DFT results

compound & symmetry & method & average DOS within approximately ±0.4 eV of the Fermi level [states/eV per atom] \\
\hline
Mg3Ge2 & P43212, #96 & LDA & 0.314 \\